Calculated properties

MnRuSn4 (#97) was studied in LDA, where its near-Fermi-level density of states (DOS, window half-width ≈ 0.4 eV) equals 0.592 states/eV per atom, its spin polarization P close to the Fermi level equals -23.45 % and its largest local spin magnetic moment μ_spin equals 2.619 μB. Within MS-PBEl, Pt4AgTiCu4 (Pmmm) is found to have a near-Fermi-level density of states (DOS, window half-width ≈ 0.4 eV) of 0.526 states/eV per atom. Within r²SCAN, Al6MoWCo4 (I4/mmm) is found to have a near-Fermi-level density of states (DOS, window half-width ≈ 0.4 eV) of 0.459 states/eV per atom, a spin polarization P close to the Fermi level of 20.10 % and a largest local spin magnetic moment μ_spin of 0.632 μB. LaRhGa3 (#42) was studied in rev-vdW-DF2, where its near-Fermi-level density of states (DOS, window half-width ≈ 0.4 eV) equals 0.564 states/eV per atom.